First-principles data

Formula  Method  Nearest surface Mo distance from adsorbate C [Å]  Nearest surface Mo distance from adsorbate O [Å]  Longest carbon-carbon bond length in the adsorbate [Å]  d(C–H) in the adsorbate [Å]  d(C–O) in the adsorbate [Å]
CHC(C)O on Mo(111)  rev-vdW-DF2  2.10  2.17  1.47  1.10  1.39